DFT results

| compound | symmetry | case | method | remark | result |
|---|---|---|---|---|---|
| 4H-silicon carbide | - | O-Ge pair (O_C–Ge_Si), 4H polytype, charge +1, spin 1/2, on the hexagonal site of C and the quasi-cubic site of Si, about Cs symmetry, nucleus: C with 3 Si at 1.86 to 1.87 Å and 1 Ge at 1.93 Å, 1.93 Å from the atom with the most spin | HSE06 | - | carbon-13 contact hyperfine coupling 11.8 MHz; axial component b of the carbon-13 hyperfine tensor (A∥ = a + 2b) 5.34 MHz; net spin within the atom's Voronoi cell 0.057 electrons; site-projected net spin of s character (PAW sphere) 0.002 electrons; p-orbital spin population in the atom's PAW sphere 0.022 electrons |
| cubic boron arsenide | F-43m, no. 216 | Si-Si pair (Si_B–Si_B), charge 0, atom: Si with 4 As at 2.28 to 2.49 Å and 1 Si at 2.53 Å, part of the defect | PBEsol ΔSCF on r²SCAN geometries | such values missed their lab check; one k-point can split like atoms by about 0.3 eV; the frozen core may make Si's shifts 10 to 20% too large | Si 2p core-level shift with respect to Si_B in the +1 charge state -1.01 eV |
| 2H-aluminum nitride | - | Pd substituting for Al (Pd_Al), spin state with total moment 3 μB for defect charge 0 and 2 μB for defect charge -1 | HISS | such values missed their lab check | vertical optical emission energy, conduction band to defect, charge 0 before capture 3.20 eV; vertical electron photoionization energy of the defect in charge state -1 4.43 eV; vertical luminescence energy for valence-band hole capture, initial defect charge -1 2.18 eV; vertical absorption energy for exciting a valence band electron to the defect at charge 0 3.42 eV |
| second transition state in the aqueous oxidation of the Ge-Ge bond of GeH(OH)2-GeH3 (a cluster model of germanium) by H2O2 with HF | - | 3 further explicit waters, etchant at 1 mol/L, its parts already together, multistep oxidation; at this point: Ge-F forms | B3LYP-D4/C-PCM | - | Ge-Ge bond distance (bond to the leaving group) 2.450 Å; magnitude of the imaginary wavenumber 121 cm⁻¹; incipient Ge–F bond length 2.351 Å; angle between the forming bond and the leaving-group bond 168 deg |
| gas-phase reaction Ru(C5Me5)2 → Ru(C5Me5) + C5Me5 | - | - | a collision-limit estimate on ωB97M(2)//PBE0-D3(BJ) | not checked against measurements; far from the other functionals | log10 of an upper bound on the high-pressure rate constant in s⁻¹ at 200 °C -49.4; log10 of an upper bound on the high-pressure rate constant in s⁻¹ at 300 °C -37.0; log10 of an upper bound on the high-pressure rate constant in s⁻¹ at 400 °C -28.3 |
| the reaction TiBr4* → TiBr3* + Br* on Al-terminated γ-TiAl(110) precovered with 6.6 C2H5 per nm² | - | 1.37 nm² cell | harmonic transition-state theory on optB88-vdW//rev-vdW-DF2 | the same calculation in rev-vdW-DF2 missed its lab check on clean surfaces' barriers; the barrier may be too high, as the path starts above the reactants' lowest state; the surface itself rearranges; the layer rearranges into a higher form than its reference, and a lower one may exist; may include a further rebuilding of the surface; may be too fast, as any rise to the separated fragments isn't counted | log10(s_r) at 300 °C, with s_r the reactive sticking coefficient without blocking by the layer -16.1 |
| amorphous In-Ga-Zn oxide (In:Ga:Zn = 1:1:4) | - | O vacancy holding one H (charge 0; as H on metal; the missing O was bonded to 2 Ga and 2 Zn; nearest metals Ga at 1.8 Å, Zn at 1.8 Å, Zn at 2.5 Å, Ga at 2.6 Å and Zn at 3.3 Å) | HSE06 on r²SCAN geometries | not checked against measurements; a learned potential made the glass; it may ionize in a larger cell; this form is never the stable one in HSE06 | root-mean-square width of the entire electron spin resonance spectrum arising from indium, gallium and hydrogen hyperfine interactions 61.7 mT; standard deviation of the complete electron paramagnetic resonance line shape from hyperfine coupling to all indium, gallium and hydrogen nuclei but the single largest contributor 8.4 mT; participation ratio P of the spin distribution (~160-atom cell, whole cell = 1) 0.042 |
| CH2CHCCH on Rh(100) | - | - | rev-vdW-DF2 | this method missed its lab check on binding energies | adsorption free energy in the harmonic approximation at 200 °C and 10 Pa -2.72 eV; adsorption free energy in the harmonic approximation at 300 °C and 10 Pa -2.42 eV; adsorption free energy in the harmonic approximation at 400 °C and 10 Pa -2.12 eV |